Calculated properties

| compound | case | method | remark | ionization energy [eV] |
|---|---|---|---|---|
| Pb2SSe | sheet | PBEsol | doubtful | 4.32 |